| formula | case | functional | remark | ΔE_seg from the slab center, negative if favorable [eV per Sm] |
|---|---|---|---|---|
| free-standing ZrO2 slab (parent phase: polar orthorhombic Pca21, orientation: (001), cation layers: 6) | P along [001], 1×2 supercell, 2 each of OH⁻ on the (+) polar surface and H⁺ on the (−) polar surface, Zr-site doping with 2 Sm plus 1 O vacancy per 53 Å² supercell, Sm in cation layer 1 counted from the (−) surface | r2SCAN+rVV10 | this method missed its lab check; the doped film is only metastable with the dopants in the middle; includes a rearrangement of a face with the dopants in the middle | -0.444 |
| free-standing HfO2 slab (parent phase: polar orthorhombic Pca21, orientation: (100), cation layers: 6) | polar axis along c, 1×2 supercell, clean surfaces, 2 Sm substituting for Hf in the second cation layer, 1 O vacancy, both per 51 Å² supercell | PBEsol on r2SCAN+rVV10 geometries | the same calculation in r2SCAN+rVV10 missed its lab check; the doped film is only metastable with the dopants in the middle; includes a rearrangement of a face with the dopants in the middle | -0.226 |